{"compound": "an As vacancy near the interface of Al2O3 on In0.5Ga0.5As(110)", "system": "7.1 Å into the In0.5Ga0.5As from interface 1, the upper (110) face of In0.5Ga0.5As against Al2O3, at a site bonded to 2 Ga + 2 In", "method": "TASK", "remark": "one site in one model; the same calculation in HSE06 missed its lab check", "effective correlation energy U_eff at charge state 0 [eV]": -0.31}
{"compound": "H_i near the o-HfO₂(100)/a-Al₂O₃ interface", "system": "1.5 Å into the orthorhombic HfO2 from interface 1, bonded to 1 Hf + 1 O at charge +1, bonded to 2 Hf at charge -1", "method": "r2SCAN", "remark": "one site in one model; the H stays a proton, with its electrons on the stack's own atoms; the same calculation in HSE06 missed its lab check", "effective correlation energy U_eff at charge state 0 [eV]": -2.80}
{"compound": "interstitial C near the interface between nitrided SiO₂ and the polar faces of 4H-SiC", "system": "0.6 Å into the amorphous SiO2 from interface 2, the C face, (000-1), of 4H-SiC against nitrided SiO2, bonded to 1 C + 1 O at charge +2, bonded to 1 C + 1 O + 1 Si at charge -2", "method": "TASK", "remark": "one site in one model; includes a wider rearrangement of the stack; the defect moves or rebonds away from this site; the same calculation in HSE06 missed its lab check", "effective correlation energy U_eff at charge state 0 [eV]": 3.07, "effective correlation energy U_eff at charge state -1 [eV]": 0.96}
{"compound": "interstitial H atom close to the interface of amorphous SiO₂ with single-layer MoS₂", "system": "0.4 Å into the monolayer MoS2 from interface 2, bonded to 1 O at charge +1, bonded to 1 S at charge -1", "method": "r2SCAN+rVV10", "remark": "one site in one model; not converged with the cell's size; its depth differs with its charge; the same calculation in HSE06 missed its lab check", "effective correlation energy U_eff at charge state 0 [eV]": 0.27}
{"compound": "near-interface V_Ga at Al₂SiO₅/GaN(0001)", "system": "6.1 Å into the GaN from interface 1, the Ga face, (0001), of GaN against Al2SiO5, at a site bonded to 4 N", "method": "TASK", "remark": "one site in one model; the defect moves or rebonds away from this site; not converged with the cell's size; a broken-symmetry spin state; the same calculation in HSE06 missed its lab check", "effective correlation energy U_eff at charge state +2 [eV]": -0.52}
{"compound": "interstitial O near the interface of orthorhombic Hf0.5Zr0.5O2(100) on amorphous SiO2", "system": "0.4 Å into the orthorhombic Hf0.5Zr0.5O2 from interface 2, bonded to 1 Hf + 1 Si + 1 Zr at charge +2, bonded to 1 Hf + 1 Si + 1 Zr at charge -2", "method": "r2SCAN", "remark": "one site in one model; the defect moves or rebonds away from this site; the same calculation in HSE06 missed its lab check", "effective correlation energy U_eff at charge state 0 [eV]": 1.67, "effective correlation energy U_eff at charge state -1 [eV]": -1.48}